DFT results

SnZrSe₄ (tin zirconium selenide) (I-4) by DFT-PBEsol => volume 30.4 Å³/atom
YZrN2 (P4/mmm) by DFT (LDA) => volume 12.5 Å³/atom
AsN₂O₂Sb (P1) by PBE0 => energy of mixing from SbNO and AsNO in the Cc structure -8.895 meV/atom
LaIr2Al3 (P6/mmm) by DFT-PBEsol => lowest optical phonon at the zone centre (negative if imaginary) 79.07 cm⁻¹, resistivity from phonons at 300 K (in the basal plane) 46.08 μΩ cm, resistivity from phonons at 300 K (along c) 8.323 μΩ cm, electron-phonon coupling constant λ 0.442, electrons' mean free path at 300 K 9.505 nm
K₂PdCl₄ (potassium palladium chloride) (P4/mmm) by DFT-PBEsol (remark: without LO-TO splitting) => top optical phonon 335 cm-1; vs experimental value: highest zone-centre phonon 336 cm⁻¹ (vibrational spectroscopy)
MnNi4Ga3 (R-3m) by DFT-PBEsol => net moment 0.51 μB/atom
AsBaMn₂Sb (I4mm) by M06-SX (remark: not the ground state) => net moment 1.81 μB/atom
Sc6SiGeC2 (Fm-3m), -1.6% biaxial strain in the (001) plane by DFT-r2SCAN => calculated band gap 0.00 eV
BaCl₆Si (Fm-3m) by DFT-r2SCAN => energy of formation -1.69 eV/atom
Al4SnAs2Se (I-42m) by DFT-HSE06 (remark: doubtful: two programs disagree under PBEsol) => volume 24.8 Å³/atom
Y-Au-Mg compound YAu₂Mg₂ (I4/mmm), constrained to the YAu₂Al₂ lattice by r2SCAN+SOC => density of states within about 0.2 eV of the Fermi level 0.506 states/eV per atom
ordered BeCd₀.₅Hg₀.₅Se₂ (I-4) by MACE-MPA-0+D3(BJ) (machine-learned potential) (remark: without LO-TO splitting) => top optical phonon 476 cm-1
CN₂TaZr₂ (I4mm) by r2SCAN+SOC => volume 11.8 Å³/atom
Mg3Y3CuSi2 (P-62m) by DFT-HSE06 (remark: doubtful: it includes the strain energy of another functional's geometry) => energy of formation -0.59 eV/atom
A15 GaNb₃ by AM05 => density of states within about 0.2 eV of the Fermi level 1.521 states/eV per atom
Al₃As₂P (I-4m2), (001) plane strained biaxially by +1% by PET-MAD-S 1.6 (machine-learned potential) => energy relative to the unstrained cell 1.499 meV/atom, mean in-plane stress, positive in tension 1.076 GPa